DFT results

Crystal  Symmetry  Theory  Calculated band gap E_g [eV]
CdTh5Se4  C2/m  HSE06  0.00
CuSc2Te2F4  Pmma  r2SCAN  0.00